crystal; space group; method; mixing energy relative to TiIrPt2 and TiIrRh2 in the P4/mmm structure [meV per atom]
orthorhombic TiIrRhPt; Pmmm, No. 47; RPA@r2SCAN; -37.99